crystal; theory; remark; result
film of fcc Pb(100) on tetragonal K₂MgH₄(001); r²SCAN+rVV10 with HSE06 band edges; this method failed a lab check: a barrier's change between two metals on one substrate; "φBn 2.75 eV; φBp 1.86 eV"
film of tetragonal VNi₃(112) on cubic BP(110); r²SCAN+rVV10 with HSE06 band edges; this method failed a lab check: a barrier's change between two metals on one substrate; "φBn 1.19 eV; φBp 0.758 eV"
Zn deposited on CdZnTe₂(110); r²SCAN with HSE06 band edges; "this method failed a lab check: a barrier's change between two contacts on one III–V crystal; this method failed a lab check: a barrier's change between two nitrides or other such compounds on Si or Ge"; "φBn 0.680 eV; φBp 0.797 eV"
film of delafossite PtCoO₂(01-12) on tetragonal Bi₂O₂Se(101); r²SCAN+rVV10 with HSE06 band edges; this method failed a lab check: a barrier's change between two metals on one substrate; "φBn 0.143 eV; φBp 0.805 eV"
film of hcp Os(10-11) on cubic GaP(110); r²SCAN+rVV10 with HSE06 band edges; this method failed a lab check: a barrier's change between two metals on one substrate; "φBn 0.944 eV; φBp 1.27 eV"
Cu(001) on MgO(110) (rock salt type); r²SCAN+rVV10 with HSE06 band edges; -; φBn 3.08 eV
film of cubic HfW₂(111) on hexagonal BeO(0001)A; r²SCAN+rVV10 with HSE06 band edges; this method failed a lab check: a barrier's change between two metals on one substrate; "φBn 4.89 eV; φBp 4.71 eV"
film of hexagonal Pt₂B(10-10) on tetragonal AgLaOS(001); r²SCAN+rVV10 with HSE06 band edges; this method failed a lab check: a barrier's change between two metals on one substrate; "φBn 1.72 eV; φBp 0.670 eV"
film of tetragonal CuAl₂(101) on tetragonal AgInSe₂(101); r²SCAN+rVV10 with HSE06 band edges; this method failed a lab check: a barrier's change between two metals on one substrate; "φBn -0.262 eV; φBp 1.14 eV"
Ga deposited on InAlP₂(110); r²SCAN with HSE06 band edges; "this method failed a lab check: a barrier's change between two contacts on one III–V crystal; this method failed a lab check: a barrier's change between two nitrides or other such compounds on Si or Ge"; "φBn 1.21 eV; φBp 1.02 eV"
film of marcasite-type NiSb₂(110) on tetragonal ZnGeAs₂(110); r²SCAN+rVV10 with HSE06 band edges; this method failed a lab check: a barrier's change between two metals on one substrate; "φBn 0.662 eV; φBp 0.359 eV"
I4/mmm TiAl3(112) on F-43m AlP(110); r²SCAN+rVV10 with HSE06 band edges; this method failed a lab check: a barrier's change between two metals on one substrate; "φBn 0.595 eV; φBp 1.67 eV"